First-principles data

r2SCAN+rVV10 gives a short-circuited SrRuO<sub>3</sub>/BaTiO<sub>3</sub>/SrRuO<sub>3</sub> (001) capacitor with a tetragonal P4mm film and RuO<sub>2</sub>-terminated electrodes (17 cation planes thick, ending in BaO, cubic perovskite SrRuO3 strained to fit the film, abrupt single-domain model) (remark: not checked against measurements; sensitive to spin) an electric displacement field at the center of the film of 20.0 μC cm⁻².